Relaxed structures from a DFT study of an O vacancy holding one H in amorphous In-W-Zn oxide (In:W:Zn = 3:1:2)

They can include metastable forms and reference structures, such as a clean host or a free molecule. Learned potentials proposed many of the starting structures, and made any amorphous part.

A periodic cell (HIn30O94W10Zn20, charge +1), relaxed in r2SCAN:
155
Lattice="12.5461 0 0 0 12.5461 0 0 0 12.5461" pbc="T T T"
O 2.65 5.001 0.019
W 0.606 5.686 0.013
O 4.164 0.726 0.341
O 11.212 1.538 0.377
O 6.64 3.6 0.351
O 9.537 8.47 0.372
O 7.419 11.112 0.573
O 1.469 1.734 0.681
O 11.455 10.659 0.655
W 5.304 2.065 0.773
In 1.875 8.78 0.825
Zn 6.359 5.426 0.928
O 12.422 4.378 1.005
O 1.621 11.023 1.098
O 4.699 6.35 1.23
O 4.88 10.519 1.249
O 1.327 6.707 1.394
O 7.26 8.552 1.38
O 4.312 3.327 1.526
O 9.501 12.395 1.557
In 5.04 8.368 1.7
O 9.293 2.576 1.795
Zn 9.538 4.507 2.004
Zn 3.511 5.051 2.1
O 12.54 8.887 2.099
O 12.183 0.102 2.242
W 10.429 1.182 2.175
O 7.865 5.701 2.154
In 8.989 7.474 2.154
In 6.214 11.816 2.284
O 6.021 1.386 2.357
W 1.172 2.213 2.377
W 12.325 10.776 2.472
O 3.118 8.848 2.638
In 3.081 10.998 2.567
O 1.943 3.773 2.71
O 10.57 6.202 2.684
Zn 12.424 7.054 2.854
O 12.041 2.546 3.059
O 2.056 1.079 3.408
O 4.482 11.999 3.523
O 5.677 7.69 3.614
O 11.088 10.726 3.715
O 1.195 10.822 3.716
O 8.935 8.655 3.858
O 10.173 1.007 3.994
O 3.255 5.785 3.955
O 7.059 11.022 4.014
O 5.701 4.111 4.082
O 9.128 4.097 4.091
Zn 5.735 2.167 4.314
In 7.367 5.262 4.273
Zn 6.55 9.195 4.357
Zn 1.64 4.862 4.485
O 0.081 6.021 4.525
In 3.678 7.811 4.546
In 10.567 5.575 4.8
O 7.405 1.452 4.962
Zn 12.237 2.59 5.187
Zn 4.535 5.046 5.28
In 9.158 2.425 5.421
O 1.84 8.265 5.449
O 4.388 1.277 5.536
O 8.706 6.467 5.469
O 4.746 9.536 5.458
In 4.732 11.644 5.512
O 0.103 0.792 5.607
In 2.192 1.042 5.629
O 1.577 3.172 5.557
O 10.905 7.794 5.627
W 9.28 8.594 5.637
In 11.133 11.94 5.626
In 7.941 12.089 5.585
O 9.406 10.392 5.916
O 10.943 3.759 6.003
In 1.387 10.133 5.991
O 7.415 8.583 6.112
Zn 0.687 7.002 6.301
O 2.783 11.633 6.345
O 4.559 6.838 6.377
O 9.591 0.507 6.53
O 6.991 4.559 6.527
O 1.832 5.406 6.663
O 12.082 10.476 6.721
O 4.066 4.069 6.918
O 6.315 11.716 6.868
In 5.538 8.65 7.203
Zn 4.645 1.747 7.408
W 2.242 3.822 7.442
Zn 7.998 6.68 7.397
O 2.61 1.973 7.579
O 8.925 2.734 7.68
O 9.456 8.118 7.768
O 6.424 2.209 7.87
W 7.252 3.764 8.104
In 10.749 3.843 8.1
O 0.479 3.546 8.24
In 4.434 5.91 8.262
O 0.425 7.045 8.258
O 1.027 12.41 8.339
O 8.714 5.162 8.372
O 6.367 7.172 8.426
O 4.691 10.204 8.383
O 1.617 9.768 8.483
Zn 11.103 7.381 8.585
O 7.256 9.943 8.738
In 2.883 11.464 8.66
O 4.604 0.25 8.794
In 9.432 0.885 8.763
W 6.159 11.419 8.833
In 12.299 10.829 8.882
O 10.321 11.544 8.863
O 7.503 0.074 9.048
O 5.851 4.578 9.021
In 9.3 9.791 9.105
O 2.767 4.404 9.18
In 0.446 1.53 9.323
O 11.022 2.141 9.343
O 11.056 5.483 9.397
Zn 0.505 5.291 9.477
O 3.65 7.224 9.674
In 1.694 8.11 9.709
O 11.189 9.012 9.819
O 7.886 3.513 10.196
Zn 6.764 7.157 10.273
In 9.237 5.236 10.493
O 2.095 1.515 10.6
Zn 4.124 0.823 10.681
H 8.501 6.87 10.727
O 5.842 11.367 10.692
O 12.418 12.193 10.807
Zn 6.013 3.994 10.93
O 1.366 6.396 10.914
O 3.115 11.527 10.861
O 9.136 0.754 11.09
O 0.47 4.054 11.15
In 2.575 3.423 11.211
O 4.587 2.698 11.292
O 6.845 8.855 11.279
O 9.178 10.373 11.269
O 5.906 5.924 11.448
Zn 7.462 12.303 11.371
O 0.944 9.058 11.519
In 3.894 6.556 11.706
Zn 4.413 10.455 11.855
In 10.671 12.198 11.94
In 11.452 8.87 11.961
In 1.582 12.409 12.017
In 8.424 2.542 12.132
Zn 11.537 3.224 12.117
O 9.775 4.174 12.23
O 6.766 1.24 12.323
O 11.698 6.723 12.289
O 3.769 8.575 12.35
W 7.968 9.518 12.467

A periodic cell (HIn30O94W10Zn20, charge +1), relaxed in HSE06:
155
Lattice="12.5461 0 0 0 12.5461 0 0 0 12.5461" pbc="T T T"
O 4.225 0.743 0.325
O 6.659 3.602 0.33
O 11.266 1.495 0.372
O 9.529 8.479 0.396
O 7.419 11.106 0.597
O 1.501 1.657 0.719
O 11.422 10.63 0.725
W 5.337 2.082 0.763
Zn 6.371 5.417 0.931
In 1.863 8.775 0.85
O 12.412 4.395 0.973
O 1.603 11.021 1.11
O 4.722 6.361 1.227
O 4.878 10.527 1.267
O 1.311 6.703 1.373
O 7.255 8.549 1.385
O 4.342 3.338 1.503
O 9.503 12.431 1.571
O 9.371 2.602 1.75
In 5.023 8.38 1.706
Zn 9.534 4.497 2.096
Zn 3.512 5.063 2.075
W 10.463 1.19 2.17
O 7.869 5.701 2.18
In 8.98 7.472 2.167
O 0.012 8.894 2.162
O 12.183 0.097 2.266
O 6.022 1.387 2.344
In 6.197 11.824 2.302
W 1.203 2.186 2.384
W 12.325 10.77 2.491
O 3.106 8.862 2.638
In 3.071 11 2.562
O 1.964 3.751 2.677
O 10.552 6.204 2.715
Zn 12.41 7.036 2.845
O 12.081 2.547 3.044
O 2.061 1.089 3.457
O 4.471 11.972 3.54
O 5.63 7.739 3.612
O 11.112 10.747 3.746
O 1.203 10.838 3.725
O 3.245 5.813 3.941
O 8.922 8.641 3.868
O 10.193 1.065 3.978
O 7.064 11.037 4.01
O 5.713 4.127 4.082
O 9.137 4.089 4.114
Zn 5.731 2.178 4.341
In 7.391 5.229 4.297
Zn 1.634 4.873 4.438
Zn 6.54 9.214 4.368
O 0.07 6.021 4.541
In 3.666 7.837 4.548
In 10.563 5.585 4.826
O 7.405 1.455 4.972
Zn 12.243 2.598 5.169
Zn 4.546 5.095 5.249
In 9.153 2.413 5.431
O 8.7 6.461 5.47
O 1.858 8.303 5.469
O 4.74 9.544 5.479
In 4.705 11.645 5.53
O 4.367 1.27 5.56
O 1.578 3.214 5.555
O 10.882 7.801 5.631
W 9.267 8.595 5.64
In 7.918 12.09 5.59
O 0.1 0.816 5.678
In 2.185 1.06 5.662
In 11.14 11.945 5.662
O 9.398 10.378 5.902
O 10.928 3.75 5.991
In 1.375 10.171 5.95
O 7.408 8.574 6.112
Zn 0.686 7.04 6.294
O 4.565 6.833 6.394
O 2.769 11.641 6.359
O 9.576 0.494 6.504
O 7.023 4.493 6.507
O 1.885 5.471 6.668
O 12.105 10.498 6.736
O 4.065 4.015 6.837
O 6.297 11.719 6.871
In 5.546 8.673 7.201
Zn 4.616 1.71 7.438
W 2.303 3.893 7.387
Zn 7.981 6.693 7.401
O 2.536 1.994 7.613
O 8.93 2.721 7.704
O 9.436 8.13 7.759
O 6.401 2.206 7.891
W 7.243 3.743 8.102
In 10.776 3.788 8.076
O 0.499 3.631 8.189
O 0.399 7.059 8.243
In 4.45 5.969 8.292
O 8.648 5.171 8.375
O 6.349 7.208 8.44
O 4.71 10.202 8.394
O 1.066 12.355 8.412
O 1.601 9.749 8.546
Zn 11.083 7.381 8.582
O 7.259 9.966 8.744
In 2.898 11.399 8.693
O 4.592 0.229 8.818
In 9.475 0.853 8.755
W 6.17 11.434 8.845
O 10.313 11.503 8.809
In 12.297 10.826 8.924
O 7.516 0.068 9.027
O 5.826 4.586 8.966
In 0.619 1.63 9.09
O 2.813 4.407 9.127
In 9.292 9.78 9.121
O 11.137 2.045 9.197
O 11.016 5.447 9.328
Zn 0.457 5.285 9.443
O 3.614 7.215 9.712
In 1.659 8.088 9.725
O 11.149 8.985 9.847
O 7.839 3.506 10.16
Zn 6.78 7.162 10.284
In 9.22 5.22 10.441
O 2.043 1.536 10.615
Zn 4.083 0.835 10.701
H 8.527 6.857 10.74
O 5.86 11.367 10.687
Zn 5.993 3.998 10.897
O 1.287 6.375 10.871
O 3.106 11.538 10.889
O 12.374 11.956 10.867
O 9.167 0.752 11.069
O 0.483 4.058 11.149
In 2.571 3.45 11.184
O 4.566 2.72 11.287
O 6.867 8.857 11.3
O 9.165 10.379 11.292
O 5.901 5.919 11.43
Zn 7.482 12.303 11.382
O 0.929 9.004 11.561
In 3.92 6.579 11.727
Zn 4.407 10.474 11.879
In 11.442 8.878 11.971
In 10.661 12.176 11.973
In 1.517 12.38 11.981
In 8.431 2.547 12.086
Zn 11.56 3.19 12.104
O 9.804 4.111 12.088
O 6.794 1.26 12.308
O 11.683 6.732 12.31
O 3.763 8.581 12.377
O 2.649 5.041 12.52
W 0.586 5.694 12.531
W 7.968 9.521 12.493

A periodic cell (In30O95W10Zn20), relaxed in r2SCAN:
155
Lattice="12.5461 0 0 0 12.5461 0 0 0 12.5461" pbc="T T T"
O 11.186 1.518 0.304
O 6.639 3.597 0.327
O 4.201 0.699 0.444
O 7.548 10.856 0.543
O 1.469 1.75 0.603
O 9.651 8.489 0.582
O 11.5 10.689 0.672
W 5.328 2.053 0.84
O 12.337 4.333 0.85
In 1.848 8.771 0.803
Zn 6.393 5.43 0.973
O 1.62 11.039 1.055
O 4.682 6.315 1.198
O 1.101 6.724 1.241
O 7.248 8.233 1.156
O 4.953 10.501 1.16
O 4.341 3.332 1.581
In 5.051 8.358 1.6
O 9.461 12.445 1.551
O 9.347 2.647 1.714
Zn 3.459 5.04 2.03
W 10.432 1.209 2.149
O 12.194 0.181 2.22
In 8.956 7.415 2.22
O 0.03 8.924 2.175
In 6.295 11.812 2.193
W 1.136 2.218 2.303
Zn 9.459 4.457 2.272
O 7.827 5.64 2.306
O 6.031 1.402 2.441
W 12.352 10.814 2.433
In 3.142 11.018 2.443
O 1.882 3.802 2.612
O 3.121 8.857 2.551
O 10.561 6.154 2.745
Zn 12.378 7.075 2.85
O 12.027 2.6 3.024
O 2.07 1.129 3.335
O 4.544 11.956 3.441
O 5.676 7.775 3.532
O 11.122 10.796 3.689
O 1.256 10.903 3.661
O 3.23 5.806 3.887
O 8.879 8.653 3.864
O 7.121 11.055 3.945
O 10.156 1.062 3.963
O 5.752 4.114 4.223
O 9.131 4.099 4.233
Zn 5.773 2.166 4.35
Zn 6.574 9.245 4.315
Zn 1.636 4.846 4.435
In 7.39 5.258 4.529
O 0.111 6.052 4.511
In 3.702 7.85 4.462
In 10.618 5.603 4.881
O 7.454 1.467 4.983
Zn 12.243 2.611 5.148
Zn 4.484 5.096 5.239
O 1.868 8.32 5.35
O 4.74 9.556 5.402
In 4.725 11.657 5.442
O 0.106 0.803 5.545
O 4.379 1.268 5.474
In 9.171 2.446 5.545
O 1.595 3.171 5.494
O 8.788 6.518 5.524
In 2.193 1.055 5.559
O 10.929 7.881 5.598
W 9.271 8.626 5.646
In 11.133 11.959 5.603
In 7.963 12.101 5.564
In 1.385 10.194 5.848
O 9.413 10.44 5.866
O 10.997 3.775 6.04
O 7.403 8.639 6.093
Zn 0.796 7.035 6.236
O 4.535 6.864 6.309
O 2.787 11.653 6.294
O 9.63 0.55 6.564
O 1.806 5.383 6.642
O 12.108 10.485 6.662
O 7.192 4.819 6.795
O 6.311 11.672 6.786
O 4.055 4.091 6.873
In 5.529 8.709 7.155
Zn 4.64 1.738 7.357
W 2.276 3.812 7.414
O 2.616 1.961 7.523
Zn 7.994 6.596 7.542
O 6.394 2.375 7.591
O 9.441 8.099 7.707
O 8.973 2.872 7.754
O 0.471 3.462 8.177
In 10.84 3.762 8.167
In 4.476 5.971 8.217
O 0.519 7.101 8.168
W 7.229 3.745 8.346
Zn 11.2 7.468 8.348
O 1.029 12.392 8.284
O 6.281 7.251 8.416
O 4.722 10.25 8.371
O 1.633 9.792 8.507
In 2.905 11.469 8.623
O 4.604 0.289 8.73
O 7.481 0.214 8.826
In 9.47 0.827 8.794
O 7.297 10.047 8.803
In 12.279 10.818 8.827
W 6.21 11.505 8.776
O 10.265 11.434 8.865
O 8.363 5.347 9.048
O 5.65 4.504 9.057
O 11.09 5.57 9.142
O 2.697 4.366 9.159
In 0.497 1.51 9.274
Zn 0.565 5.314 9.325
In 9.296 9.598 9.256
O 11.054 2.072 9.424
O 3.592 7.178 9.668
In 1.673 8.146 9.717
O 11.307 8.971 9.731
O 7.539 3.041 10.09
Zn 6.775 7.265 10.258
O 2.136 1.461 10.555
Zn 4.237 0.749 10.704
In 9.619 5.835 10.673
O 5.88 11.603 10.652
O 1.263 6.397 10.832
O 8.658 7.764 10.771
O 3.193 11.485 10.846
O 12.426 12.147 10.771
O 0.444 4.031 11.025
Zn 5.917 4.025 10.97
O 9.088 0.685 11.053
In 2.546 3.357 11.236
O 6.505 9.043 11.318
O 9.335 10.304 11.336
O 4.572 2.634 11.363
O 5.978 5.956 11.448
Zn 7.503 12.208 11.547
O 0.856 9.013 11.553
In 3.928 6.523 11.672
Zn 4.58 10.335 11.72
O 9.746 4.134 11.849
Zn 11.462 3.152 11.914
In 11.352 8.877 11.91
In 10.669 12.169 11.906
In 1.611 12.368 11.943
In 8.392 2.558 12.035
O 11.452 6.565 11.992
O 3.72 8.538 12.302
W 7.998 9.261 12.316
W 0.473 5.659 12.413
O 6.852 1.161 12.536
O 2.582 5.007 12.505

A periodic cell (HIn30O94W10Zn20, net moment 1 μB), relaxed in r2SCAN:
155
Lattice="12.5461 0 0 0 12.5461 0 0 0 12.5461" pbc="T T T"
W 0.55 5.904 0.041
O 3.829 8.468 0.032
O 11.457 1.416 0.205
O 6.71 3.619 0.194
O 11.632 6.982 0.187
O 4.329 0.653 0.349
O 9.466 8.584 0.305
O 12.411 4.356 0.492
O 1.649 2.046 0.669
W 5.411 2.052 0.716
Zn 6.576 5.479 0.712
O 7.478 11.198 0.701
O 11.354 10.603 0.881
In 1.942 8.717 1.033
O 1.617 10.972 1.088
O 4.873 6.236 1.304
O 4.947 10.486 1.296
O 4.383 3.329 1.443
O 9.544 0.063 1.466
O 9.594 2.807 1.468
O 1.363 6.682 1.526
O 7.272 8.602 1.482
In 5.12 8.283 1.834
W 10.592 1.348 2.031
O 7.929 5.819 2.045
In 9.136 7.549 2.085
Zn 9.418 4.521 2.208
O 12.2 0.135 2.273
O 6.07 1.445 2.336
O 0.118 8.937 2.315
In 6.229 11.864 2.329
W 1.398 2.458 2.365
W 12.343 10.836 2.536
In 3.15 11.048 2.493
O 2.133 4.037 2.64
Zn 4.242 4.888 2.612
O 10.58 6.185 2.728
O 3.269 8.865 2.785
O 12.205 2.699 2.868
Zn 12.398 7.112 2.92
O 2.205 1.216 3.341
O 4.502 12.047 3.525
O 1.305 10.953 3.716
O 10.219 1.36 3.815
O 5.905 7.465 3.76
O 11.145 10.804 3.823
O 8.952 8.596 3.877
O 5.682 4.194 4.013
O 7.109 10.961 3.969
O 8.881 4.22 4.09
O 3.464 5.828 4.126
In 7.242 5.625 4.188
Zn 5.691 2.216 4.363
Zn 1.714 5.023 4.359
Zn 6.669 9.137 4.364
O 0.051 6.022 4.52
In 3.688 7.824 4.687
O 7.374 1.394 4.808
In 10.535 5.559 4.803
Zn 12.204 2.578 5.036
In 9.014 2.503 5.338
O 1.528 3.212 5.324
O 1.789 8.322 5.379
O 4.811 9.531 5.398
O 0.094 0.793 5.55
O 4.328 1.27 5.522
O 8.778 6.511 5.51
In 4.658 11.651 5.516
In 7.905 12.069 5.544
In 2.174 1.111 5.566
Zn 4.805 5.138 5.552
O 11.011 7.905 5.602
W 9.343 8.591 5.679
In 11.116 11.954 5.711
O 10.855 3.695 5.813
In 1.358 10.212 5.824
O 9.381 10.406 5.882
Zn 0.591 7.102 6.232
O 7.431 8.558 6.152
O 9.544 0.567 6.422
O 1.906 5.563 6.387
O 2.724 11.669 6.373
O 4.488 6.925 6.541
O 6.787 4.899 6.613
O 3.959 3.815 6.67
O 12.113 10.483 6.701
O 6.274 11.734 6.802
W 2.203 3.993 7.179
In 5.586 8.758 7.227
Zn 4.468 1.795 7.432
O 6.305 2.331 7.444
Zn 7.803 6.638 7.354
O 8.815 2.932 7.525
O 2.413 2.008 7.601
O 9.472 8.084 7.676
O 0.393 3.644 7.806
In 10.755 3.668 7.948
W 7.092 3.767 8.137
O 0.439 7.017 8.162
O 4.666 10.276 8.332
In 4.356 6.108 8.465
O 6.217 7.293 8.542
Zn 11.122 7.339 8.457
O 1.54 9.678 8.552
In 9.484 0.735 8.663
O 8.275 5.317 8.696
O 7.175 10.049 8.734
In 2.838 11.343 8.659
O 10.172 11.309 8.706
O 0.975 12.295 8.662
O 4.533 0.275 8.768
W 6.129 11.555 8.789
O 7.465 0.218 8.871
O 11.172 1.866 8.905
O 5.499 4.472 8.943
O 2.609 4.683 8.85
In 12.188 10.7 8.853
O 10.992 5.413 9.036
In 0.766 1.726 9.06
In 9.178 9.563 9.235
Zn 0.467 5.079 9.297
In 1.533 8.014 9.752
O 11.174 8.852 9.843
O 7.452 3.135 9.915
O 3.458 7.221 9.944
H 8.51 7.911 10.218
Zn 6.923 7.355 10.297
O 0.615 3.349 10.481
In 9.399 5.564 10.451
O 2.155 1.141 10.743
O 5.859 11.558 10.664
Zn 4.131 0.632 10.781
Zn 5.848 4.014 10.837
O 0.649 6.283 10.787
O 3.213 11.191 10.844
O 9.207 0.731 10.934
O 12.192 11.301 10.992
O 4.51 2.663 11.315
O 9.971 3.794 11.341
O 9.003 10.491 11.291
Zn 7.549 12.292 11.31
O 6.015 5.995 11.359
In 2.459 3.132 11.521
O 6.524 9.042 11.483
Zn 11.674 2.994 11.676
O 1.032 8.802 11.699
In 1.485 11.924 11.727
In 8.42 2.585 11.824
In 3.998 6.505 11.864
Zn 4.563 10.248 11.87
In 11.499 9.01 11.953
In 10.586 12.133 12.005
O 2.445 5.128 12.226
O 6.886 1.235 12.307
W 7.851 9.598 12.542

A periodic cell (HIn30O94W10Zn20, net moment 1 μB), relaxed in HSE06:
155
Lattice="12.5461 0 0 0 12.5461 0 0 0 12.5461" pbc="T T T"
W 0.52 5.914 0.035
W 7.888 9.558 0.028
O 6.755 3.577 0.096
O 3.854 8.456 0.064
O 11.479 1.385 0.221
O 11.608 6.973 0.217
O 4.292 0.684 0.313
O 9.458 8.532 0.365
O 12.394 4.372 0.485
W 5.449 2.023 0.631
O 1.698 2.059 0.721
Zn 6.554 5.401 0.697
O 7.483 11.196 0.653
O 11.373 10.571 0.894
In 1.964 8.699 1.063
O 1.653 10.957 1.086
O 4.879 6.207 1.319
O 4.967 10.478 1.308
O 9.559 0.078 1.476
O 4.523 3.269 1.514
O 1.342 6.676 1.52
O 9.727 2.813 1.592
O 7.268 8.66 1.552
In 5.135 8.247 1.859
O 6.368 1.295 1.988
W 10.636 1.327 2.048
O 7.879 5.817 2.058
In 9.082 7.532 2.145
Zn 9.347 4.53 2.192
O 12.235 0.102 2.256
O 0.151 8.939 2.331
W 1.475 2.447 2.414
In 6.279 11.807 2.35
W 12.382 10.822 2.537
In 3.198 11.065 2.478
O 2.204 4.024 2.681
Zn 4.276 4.857 2.667
O 10.547 6.176 2.716
O 3.297 8.879 2.785
O 12.279 2.656 2.877
Zn 12.357 7.1 2.878
O 2.249 1.201 3.39
O 4.545 12.067 3.52
O 1.352 10.955 3.691
O 5.935 7.445 3.782
O 11.214 10.798 3.836
O 10.294 1.267 3.852
O 8.981 8.623 3.895
O 7.144 10.946 3.988
O 5.675 4.233 4.139
O 8.85 4.226 4.098
O 3.43 5.898 4.118
In 7.248 5.648 4.27
Zn 1.692 5.048 4.365
Zn 6.717 9.114 4.385
O 0.012 6.051 4.515
In 3.64 7.883 4.69
O 7.372 1.388 4.771
In 10.544 5.482 4.751
Zn 5.733 2.4 4.904
Zn 12.234 2.503 4.996
In 9.037 2.471 5.257
O 1.528 3.19 5.329
O 1.781 8.39 5.421
O 4.823 9.545 5.362
O 8.911 6.551 5.486
In 4.654 11.655 5.512
O 0.128 0.742 5.575
In 2.186 1.112 5.634
O 4.309 1.239 5.642
Zn 4.732 5.275 5.567
O 11.098 8.1 5.617
In 7.886 12.073 5.561
O 10.882 3.628 5.734
W 9.41 8.611 5.68
In 11.09 11.973 5.708
In 1.32 10.284 5.775
O 9.373 10.425 5.879
Zn 0.577 7.154 6.233
O 7.452 8.524 6.176
O 1.816 5.548 6.383
O 2.733 11.653 6.395
O 9.517 0.575 6.469
O 3.905 3.855 6.6
O 6.778 5.128 6.563
O 4.388 7.004 6.575
O 12.133 10.562 6.733
O 6.26 11.744 6.801
O 6.232 2.544 7.178
W 2.192 3.997 7.162
In 5.571 8.784 7.181
O 8.756 3.188 7.335
Zn 7.812 6.774 7.364
Zn 4.466 1.769 7.554
O 2.424 2.037 7.651
O 9.509 8.086 7.665
O 0.376 3.592 7.803
In 10.763 3.605 7.851
W 7.08 3.896 8.011
O 0.428 7.01 8.174
O 4.685 10.303 8.307
In 4.32 6.18 8.491
Zn 11.124 7.313 8.484
O 6.136 7.382 8.562
In 9.498 0.586 8.705
O 1.539 9.68 8.664
O 7.257 10.084 8.681
O 10.198 11.217 8.742
In 2.85 11.324 8.689
O 0.998 12.302 8.689
O 11.102 1.83 8.848
O 5.458 4.518 8.844
O 2.576 4.703 8.809
O 8.134 5.443 8.756
W 6.163 11.518 8.805
O 7.441 0.243 8.862
O 4.566 0.286 8.852
In 12.222 10.696 8.883
O 10.931 5.349 8.95
In 0.739 1.723 9.068
Zn 0.421 5.05 9.269
In 9.204 9.491 9.285
O 7.406 3.152 9.713
In 1.486 7.979 9.787
O 11.203 8.814 9.889
O 3.397 7.195 9.997
H 8.55 7.859 10.185
Zn 6.919 7.269 10.273
In 9.42 5.531 10.418
O 0.548 3.326 10.486
O 5.903 11.373 10.633
Zn 5.782 4.012 10.735
Zn 4.09 0.708 10.781
O 2.104 1.159 10.775
O 0.554 6.241 10.778
O 9.206 0.646 10.948
O 3.212 11.215 10.859
O 12.211 11.306 11.016
O 4.412 2.763 11.302
O 9.891 3.752 11.347
O 5.964 5.947 11.343
O 9.061 10.416 11.336
Zn 7.53 12.213 11.377
In 2.38 3.153 11.536
O 6.633 8.928 11.512
In 8.312 2.529 11.561
Zn 11.615 2.992 11.719
In 1.492 11.937 11.743
O 6.671 1.29 11.839
O 1.023 8.697 11.757
In 3.984 6.496 11.898
Zn 4.542 10.261 11.899
In 11.501 8.981 11.988
In 10.607 12.105 12.052
O 2.401 5.157 12.211

A periodic cell (HIn30O94W10Zn20, charge -1), relaxed in r2SCAN:
155
Lattice="12.5461 0 0 0 12.5461 0 0 0 12.5461" pbc="T T T"
O 3.695 8.463 0.007
O 6.638 3.573 0.218
O 11.343 1.457 0.297
O 9.496 8.546 0.333
O 4.268 0.62 0.354
O 7.425 11.014 0.547
W 5.366 1.997 0.733
O 1.6 2.09 0.687
Zn 6.471 5.423 0.75
O 11.483 10.629 0.676
O 12.323 4.338 0.909
In 1.869 8.631 1.026
O 1.628 10.882 1.144
O 4.793 6.226 1.329
O 7.229 8.451 1.326
O 4.908 10.423 1.273
O 1.268 6.624 1.415
O 4.366 3.252 1.535
O 9.484 12.519 1.478
O 9.478 2.717 1.667
In 5.094 8.253 1.805
W 10.509 1.265 2.073
O 7.885 5.74 2.061
In 9.024 7.528 2.102
Zn 9.458 4.516 2.212
O 0.002 8.845 2.174
In 6.27 11.768 2.236
O 12.166 0.062 2.253
O 6.078 1.349 2.326
W 1.32 2.496 2.378
W 12.335 10.786 2.459
In 3.165 10.963 2.513
Zn 4.161 4.873 2.63
O 2.081 4.054 2.73
O 10.523 6.194 2.731
Zn 12.362 7.001 2.839
O 3.237 8.792 2.798
O 12.141 2.618 2.982
O 2.151 1.258 3.343
O 4.535 11.987 3.49
O 5.902 7.475 3.747
O 11.106 10.7 3.716
O 1.254 10.853 3.68
O 10.23 1.139 3.895
O 8.967 8.581 3.893
O 7.127 10.949 3.941
O 5.668 4.175 4.016
O 8.944 4.194 4.138
In 7.244 5.564 4.191
O 3.461 5.81 4.213
Zn 5.721 2.183 4.296
Zn 6.617 9.15 4.381
Zn 1.711 5.014 4.483
O 0.049 6.038 4.524
In 3.727 7.817 4.736
O 7.403 1.41 4.802
In 10.523 5.591 4.853
Zn 12.203 2.639 5.14
In 9.077 2.458 5.369
O 4.335 1.29 5.487
O 1.503 3.263 5.462
O 8.707 6.502 5.521
O 1.835 8.312 5.473
O 4.839 9.521 5.452
In 4.687 11.653 5.489
In 11.11 11.99 5.532
In 7.904 12.072 5.532
O 0.098 0.829 5.555
In 2.174 1.156 5.559
Zn 4.813 5.106 5.583
O 10.946 7.798 5.707
W 9.298 8.587 5.697
In 1.345 10.216 5.805
O 9.389 10.39 5.86
O 10.866 3.761 5.961
O 7.426 8.595 6.146
Zn 0.564 7.112 6.261
O 2.737 11.677 6.28
O 9.564 0.523 6.404
O 1.867 5.558 6.545
O 6.778 4.833 6.601
O 4.576 6.933 6.596
O 12.06 10.495 6.586
O 3.972 3.845 6.763
O 6.274 11.762 6.796
In 5.653 8.76 7.325
Zn 4.49 1.827 7.387
O 6.359 2.267 7.44
W 2.227 4.002 7.352
Zn 7.888 6.579 7.406
O 2.409 2.032 7.593
O 8.839 2.712 7.582
O 9.399 8.126 7.767
O 0.44 3.701 8.118
W 7.139 3.72 8.096
In 10.625 3.852 8.101
O 0.39 7.106 8.204
O 4.636 10.299 8.325
O 0.966 12.333 8.343
O 8.644 5.05 8.38
In 4.456 6.115 8.512
O 1.51 9.777 8.539
In 9.47 0.839 8.649
O 6.4 7.242 8.603
Zn 11.064 7.402 8.554
In 2.831 11.43 8.557
O 10.151 11.412 8.633
O 7.135 10.048 8.698
In 12.144 10.793 8.732
O 4.518 0.311 8.752
W 6.098 11.591 8.814
O 7.46 0.2 8.904
O 5.608 4.479 8.935
In 0.652 1.667 9.003
O 2.74 4.667 9.002
O 11.135 2.035 9.059
In 9.149 9.717 9.238
O 11.013 5.536 9.299
Zn 0.453 5.296 9.422
In 1.62 8.12 9.703
O 7.483 3.209 9.931
O 3.571 7.36 9.879
O 11.105 8.968 9.862
Zn 7.018 7.143 10.429
In 9.219 5.632 10.515
O 2.01 1.378 10.557
O 5.842 11.529 10.654
O 12.166 11.763 10.71
Zn 3.922 0.684 10.786
Zn 5.793 3.953 10.84
H 8.372 8.519 10.78
O 3.187 11.286 10.808
O 9.188 0.831 10.918
O 1.079 6.49 10.871
O 0.462 4.031 11.074
O 4.478 2.609 11.341
O 9.004 10.648 11.262
O 5.837 5.894 11.38
Zn 7.584 12.24 11.383
In 2.416 3.158 11.518
O 6.287 8.954 11.478
O 0.977 9.158 11.617
O 9.817 3.985 11.666
In 1.335 11.355 11.676
In 8.351 2.587 11.832
In 3.884 6.509 11.833
Zn 4.575 10.23 11.82
Zn 11.515 3.129 11.936
In 10.555 12.161 11.943
In 11.428 8.83 11.963
O 6.848 1.191 12.316
W 7.822 9.401 12.322
O 2.526 5.032 12.405
O 11.626 6.75 12.421
W 0.555 5.654 12.524
